Bi2S2Se (R-3m) / r2SCAN+D3(BJ) / hole mass (harmonic mean over directions) 0.688 m_e
beta-acetonitrile (C2H3N), under 4 GPa / rVV10 (remark: doubtful) / hole mass (harmonic mean over directions) 1.320 m_e
GeS2 (I-42d), (100) in-plane biaxial strain of -1% / r²SCAN / hole mass (harmonic mean over directions) 0.653 m_e / energy relative to the unstrained cell 0.986 meV/atom / mean in-plane stress, positive in tension -0.672 GPa
InCs2Sb (P21/m) / GGA-PBEsol (remark: doubtful: the gap is so narrow that the bands may be inverted) / hole mass (harmonic mean over directions) 0.873 m_e
AuKRbP (P21/m) / GGA-PBEsol / hole mass (harmonic mean over directions) 1.402 m_e
Al3Y2LaO9 (Cm) / mBJ (remark: doubtful) / hole mass (harmonic mean over directions) 5.927 m_e
SnMgBr6 (P312) / GGA-PBEsol / hole mass (harmonic mean over directions) 0.485 m_e / shear modulus (Hill average) 15.24 GPa / Young's modulus (Hill average) 39.22 GPa / elastic constant C11 49.61 GPa / elastic constant C12 20.79 GPa
Ca4Bi2O (I4/mmm), +2.4% shear strain between [001] and [100] / vdW-DF-C09 / hole mass (harmonic mean over directions) 0.191 m_e / energy relative to the unstrained cell 1.123 meV/atom / shear stress 0.585 GPa
ordered Mg0.5Zn0.5Bi2Se4 (R3m) / SOGGA / hole mass (harmonic mean over directions) 0.586 m_e
Y4S3O4 (Amm2), under 4.5 GPa / SCAN / hole mass (harmonic mean over directions) 0.912 m_e
C30H18 (C2/c), under 6 GPa / AK13 / hole mass (harmonic mean over directions) 1.329 m_e
C10H12N4O5Te (P1) / HISS (remark: doubtful) / hole mass (harmonic mean over directions) 4.991 m_e
ZnHgMgTe3 (Imm2) / GLLB-SC / hole mass (harmonic mean over directions) 0.245 m_e
CaB2Se4 (I4/m) / r²SCAN / hole mass (harmonic mean over directions) 0.756 m_e
Zn2PbO3 (Immm), under 2.5 GPa / GGA-PBEsol (remark: doubtful) / hole mass (harmonic mean over directions) 0.855 m_e
ordered InZr0.5Ti0.5F5 (C2/m) / GGA-PBEsol (remark: doubtful) / hole mass (harmonic mean over directions) 0.966 m_e
XeCl4 (I4/m), under 4 GPa / rVV10 / hole mass (harmonic mean over directions) 1.133 m_e / elastic constant C11 59.20 GPa / elastic constant C12 17.79 GPa / elastic constant C13 8.41 GPa / elastic constant C33 58.57 GPa
C5FeSe5 (C2/c) / MGGAC / hole mass (harmonic mean over directions) 1.303 m_e
2H-NiSrO3, (11-20) in-plane biaxial strain of +0.8% / GGA-PBEsol (remark: doubtful) / hole mass (harmonic mean over directions) 3.275 m_e
C24H14N2O2Te2 (P21/c) / HSE06+D3 (remark: doubtful) / hole mass (harmonic mean over directions) 4.396 m_e
SnMg3Si2O8 (C2/m) / PBEsol+U / hole mass (harmonic mean over directions) 2.396 m_e
FeC6Si2N6 (P-3m1) / SOGGA11 / hole mass (harmonic mean over directions) 2.674 m_e
SnGa2In2O8 (C2/m) / r²SCAN (remark: doubtful) / hole mass (harmonic mean over directions) 0.893 m_e
AgAlS2 (Pna21), +1.5% uniaxial strain along [001] / r²SCAN (remark: doubtful) / hole mass (harmonic mean over directions) 1.002 m_e
RbAuH2S2 (Pm) / GGA-PBEsol (remark: doubtful) / hole mass (harmonic mean over directions) 0.283 m_e
C4Cl3CoO4Ge (R3) / optB88-vdW (remark: doubtful) / hole mass (harmonic mean over directions) 7.188 m_e
CH7N7O4 (Pc), (001) in-plane biaxial strain of +1.2% / rVV10 (remark: doubtful) / hole mass (harmonic mean over directions) 4.878 m_e
Pb6SSe2Te3 (C2/m) / GGA-PBEsol (remark: doubtful) / hole mass (harmonic mean over directions) 0.105 m_e
InScK2O4 (P-6m2), (0001) in-plane biaxial strain of +2% / HSE (remark: doubtful) / hole mass (harmonic mean over directions) 1.261 m_e
Zn2AgKF6 (P4/mmm) / r²SCAN (remark: doubtful) / hole mass (harmonic mean over directions) 1.216 m_e
C6H4F8N2O6 (P-1), -1.5% uniaxial deformation along [100], cell otherwise fixed / r2SCAN+rVV10 (remark: doubtful) / hole mass (harmonic mean over directions) 4.815 m_e
C10H4Br2N4S4 (P21/c) / TASK / hole mass (harmonic mean over directions) 1.325 m_e